DFT results

Within MACE-MPA-0 (machine-learned potential), a neutral Rb antisite on the Ag site in rhombohedral Rb5AgSb2 (R-3m) (pure-element reservoirs, 32-atom supercell) is found to have a defect formation energy of 1.47 eV. A neutral Ga interstitial in hexagonal TiMnGaC (P63mc) (32-atom host supercell) was studied in PBEsol, where its density of states within about 0.4 eV of the Fermi level equals 0.604 states/eV per atom, its spin polarisation near the Fermi level equals 3.48 % and its largest spin moment on one atom equals 1.191 μB. The (100) surface of SrS3 (Aea2) (6.7 Å film) was studied in HISS, where its ionization potential equals 5.67 eV. Within PBEsol, BaRhCu2 (R3m) (remark: without LO-TO splitting) is found to have a top optical phonon of 239 cm⁻¹. the cubic BaIr2(001) surface (P4332) (10.0 Å thick film) was studied in SevenNet-l3i5 (machine-learned potential), where its surface energy equals 1.29 J/m². orthorhombic AgCu2GaS4 (Pmn21) was studied in HSE06 (remark: doubtful: it includes the strain energy of another functional's geometry), where its energy of formation equals -0.32 eV per atom. Within LDA, a neutral La antisite on the Ca site in cubic CaLa3Se4 (Pm-3m) (32-atom host supercell) is found to have a density of states within about 0.4 eV of the Fermi level of 0.453 states/eV per atom. monoclinic SrIr4Zn8 (C2/m) was studied in PBEsol, where its density of states within about 0.4 eV of the Fermi level equals 0.425 states/eV per atom.